DFT results

Task: estimate the r²SCANh result for antifluorite Rb2O.
Answer: calculated energy band gap 2.53 eV

Task: estimate the QSGW with the vertex result for Zn4TeSe3 (space group R3m, #160).
Answer: quasiparticle band gap from QSGW including vertex corrections 2.03 eV and vertex-corrected QSGW direct band gap 2.03 eV

Q: What does ab initio molecular dynamics (r²SCAN, at a learned potential's melting point) give for PrNiHg (space group Cmcm, #63)?
A: The volume of the solid at the calculated melting point from ab initio molecular dynamics is 23.38 Å³ per atom.

Task: estimate the r2SCAN result for Mn5ZnGa4 (space group P4/mmm, #123) (remark: the magnetic order is undecided).
Answer: largest atomic magnetic moment 3.52 μ_B, magnetic polarization J 0.29 T, magnitude of the spin polarization at the Fermi level 17 % and magnetic energy difference ΔE = E_other − E_FM (lowest-energy other order) -55 meV per magnetic atom

Q: What does r²SCAN+rVV10 give for Pb2SiSe4 (space group P21/c)?
A: The net magnetization is 0.00 μB/atom.

Q: What does r2SCAN give for ZnSnAsP (space group I212121)?
A: The K is 68 GPa, the shear modulus is 39 GPa and the Young's modulus E is 98.9 GPa.

Task: estimate the r2SCAN result for SiPN3 (space group Pmn2_1, #31).
Answer: volume per atom 11.1 Å³ per atom

Q: What does r2SCAN give for KMo3Se3 (space group P6_3/m, #176)?
A: The volume per atom is 23.4 Å³ per atom.

Task: estimate the r2SCAN result for MnTiO3 (space group Pnma, #62).
Answer: shear modulus 102 GPa and Young's modulus E 262 GPa

Task: estimate the r²SCAN+rVV10 result for Dy2CuGe4O12 (space group P-1, #2).
Answer: ΔH_f -2.34 eV atom⁻¹

Task: estimate the r2SCAN result for YV2Ga4 (space group I4/mmm, #139).
Answer: volume per atom 16.6 Å³ per atom

Q: What does r2SCAN give for NaYS2 (space group R-3m)?
A: The net magnetization is 0.00 μB/atom.